Computed values

We ran r²SCAN on an O atom (bonded to 2 Ga and 1 Zn at 1.87 to 2.00 Å) in amorphous InGaZnO$_4$ (a-InGaZnO$_4$) (quenched structure 1, no defects) (remark: such values missed their lab check; a learned potential made the glass) and found that its NQCC C_Q for ¹⁷O is 5.43 MHz and its η (EFG) is 0.46.